Calculated properties

formula & symmetry & case & theory & remark & N(E) within ~0.4 eV of E$_{F}$ [states/eV per atom] \\
\hline
WOI$_{3}$ & P4$_{2}$/mnm, tetragonal & Cu$_{i}^{0}$, 40-atom cell & r²SCAN & doubtful: the cells may be in different spin or electronic states, so their differences needn't come from the stated change & 0.242 \\